Simulation summary

rev-vdW-DF2 run on V6BaO11 (P6_3/mmc) finished: V spin magnetic moment ms = 1.15 μB
revPBE+D3 run on vanadium(III) oxide chloride (Pmmn) finished: V spin magnetic moment ms = 1.45 μB [lab value: ordered moment = 1.48 μB (orthorhombic, for V, 4 K)]
r²SCAN+rVV10 run on AlV4S8 (F-43m) finished: V spin magnetic moment ms = 1.15 μB
RPBE run on calcite-type vanadium borate (R-3c) finished: V spin magnetic moment ms = 1.62 μB
SCAN run on V (Im-3m) finished: V spin magnetic moment ms = 0.18 μB
PBE+D3 run on V4KO10 (Cmcm) finished: V spin magnetic moment ms = 0.18 μB
r²SCANh run on corundum-type V2O3 (R-3c) finished: V spin magnetic moment ms = 1.45 μB [lab value: ordered moment = 1.2 μB (for V)]
DFT-r2SCAN run on α-IrV finished: V spin magnetic moment ms = 0.28 μB
rVV10 run on L21 VRu2Ge finished: V spin magnetic moment ms = 0.94 μB
B3LYP run on A15 SnV3 (Pm-3n) finished: V spin magnetic moment ms = 1.93 μB
LAK run on cubic Laves phase V2Hf finished: V spin magnetic moment ms = 1.40 μB
DFT-PBE run on L21 SnVNi2 finished: V spin magnetic moment ms = 1.14 μB
BEEF-vdW run on Magnéli phase V5O9 (P-1) finished: V spin magnetic moment ms = 1.31 μB
LAK run on 1T-vanadium diselenide finished: V spin magnetic moment ms = 1.34 μB
PBE0 run on VCl3 (R-3) finished: V spin magnetic moment ms = 1.75 μB
DFT-r2SCAN run on rock-salt VN (Fm-3m) finished: V spin magnetic moment ms = 1.08 μB